Simulation summary

Crystal	Symmetry	Case	Theory	Remark	Result
Sr4SnTe5	I4/mmm	-0.75% uniaxial strain along [001]	MACE-MPA-0 (machine-learned potential)	-	volume 36.8 Å³ per atom
HfZrSb	C2/c	-	PBEsol	-	density of states within about 0.4 eV of the Fermi energy 0.656 states/eV per atom; energy relative to the composition-weighted average of Zr$_2$Sb and Hf$_2$Sb in their I4/mmm forms 0.303 meV atom⁻¹
cubic titanium(IV) selenide	No. 227	on the lattice of TiS2	r2SCAN	-	density of states within about 0.4 eV of the Fermi energy 0.238 states/eV per atom
trigonal strontium silver telluride SrAg$_2$Te$_2$	No. 164	-	PBEsol	-	formation enthalpy -0.70 eV/atom
cubic radium tin oxide RaSnO$_3$	No. 221	-	HSE06	-	electron effective mass 0.17 m0
orthorhombic seleninyl difluoride	No. 29	at 8 GPa	LDA	-	calculated smallest valence-to-conduction band gap at the same k-point 3.405 eV
monoclinic ZnInGaTe$_2$Se$_2$	No. 5	-	MACE-MPA-0 (machine-learned potential)	-	volume 30.2 Å³ per atom
monoclinic Pd$_4$AuIn intermetallic	No. 12	-	HSE06	-	calculated band gap E$_g$ 0.00 eV
monoclinic Na$_2$YSbTe$_4$	No. 10	-	MS-B86bl	-	formation enthalpy -0.94 eV/atom
cubic NbRh$_3$ intermetallic	No. 221	-3% biaxial strain in the (111) plane	r2SCAN	doubtful	elastic strain energy 54.02 meV atom⁻¹
rhombohedral ditin trioxide	No. 148	+2.4% biaxial strain in the (0001) plane	LDA	doubtful: it relaxed to a cell whose proportions differ from the given one's by over 8%	elastic strain energy 9.591 meV atom⁻¹; average in-plane stress (tensile positive) 3.942 GPa
cubic AgF6Fr2Ga	Fm-3m	ε_biax = -1.5% in the (111) plane	HSE03	-	volume 17.9 Å³ per atom
monoclinic C$_3$IN	No. 11	at 3 GPa	HSE06+D3	-	lowest ω$_{opt}$(Γ) (< 0 if imaginary) 45.26 cm-1
monoclinic Ga$_2$STe$_2$	No. 9	-	r2SCAN	-	formation enthalpy -0.53 eV/atom
L10 NiPt	P4/mmm	-	r2SCAN	-	volume 13.1 Å³ per atom
Fe2Co3Ni	P4mm	-	GAM	-	formation enthalpy 0.00 eV/atom
orthorhombic magnesium gallium silicide Mg$_2$GaSi	No. 38	-	r2SCAN	-	maximum distance from Ga to its first-shell neighbors 2.916 Å
monoclinic barium lanthanum bismuth oxide Ba$_2$LaBiO$_6$	No. 12	-	HSE06	without LO-TO splitting	highest phonon wavenumber at q = 0 (without LO–TO splitting) 666 cm-1
RbInO2	R-3m	-	PBEsol	doubtful	hole conductivity effective mass (directional harmonic mean) 1.313 m0
hexagonal SiGe	No. 187	-	GFN1-xTB (tight binding)	-	volume 23.2 Å³ per atom
LaLu3N2Se2F2	Cm	-	PBEsol	-	calculated smallest valence-to-conduction band gap at the same k-point 1.831 eV
RbLi2SbBr6	R-3	-0.8% biaxial strain in the (0001) plane	PBEsol	without LO-TO splitting	highest phonon wavenumber at q = 0 (without LO–TO splitting) 274 cm-1
TaNi2Si2	I4/mmm	-	r2SCAN+rVV10	-	volume 12.6 Å³ per atom
Sc3Bi2Se	Immm	-	r2SCAN	without LO-TO splitting	highest phonon wavenumber at q = 0 (without LO–TO splitting) 221 cm-1
orthorhombic indium gallium phosphide InGa$_4$P$_5$	No. 44	-	LDA	-	hole conductivity effective mass (directional harmonic mean) 0.188 m0
hexagonal tantalum silicide TaSi	No. 187	-	r2SCAN+D3(BJ)-ATM	-	formation enthalpy -0.28 eV/atom
CaMg2NBi	P4/mmm	on the lattice of CaMg2NSb	MN15	-	photon energy at which the absorption coefficient reaches 10 μm⁻¹ 2.259 eV; reflectance (589 nm) 32.30 %; refractive index n (λ = 589 nm) 3.629; k at 589 nm 0.113; refractive index n (λ = 193 nm) 2.047; k at 193 nm 2.500
orthorhombic Rb$_2$Mg$_3$GeP$_4$	No. 21	-	PET-MAD-S 1.6 (machine-learned potential)	-	B$_0$ 29 GPa
orthorhombic scandium nickel antimonide Sc$_2$NiSb	No. 38	-	r2SCAN	-	density of states within about 0.2 eV of the Fermi energy 0.511 states/eV per atom; average Fermi velocity 3.228 10⁵ m/s
trigonal hafnium zirconium tin selenide Hf$_2$ZrSnSe$_8$	No. 156	+3.6% shear strain between [11-20] and [0001]	r2SCAN+D3(BJ)	-	lowest ω$_{opt}$(Γ) (< 0 if imaginary) 11.82 cm-1
tetragonal Li$_2$TlSbO$_4$	No. 121	on the lattice of Li2TlAsO4	r2SCAN	-	lowest ω$_{opt}$(Γ) (< 0 if imaginary) 65.77 cm-1; ⟨ε$_∞$⟩ 4.599; polarization-averaged long-wavelength refractive index 2.145; double refraction (n$_e$ − n$_o$) -0.021
trigonal In$_6$N$_5$As	No. 157	-	PET-OMat-S (machine-learned potential)	-	volume 17.8 Å³ per atom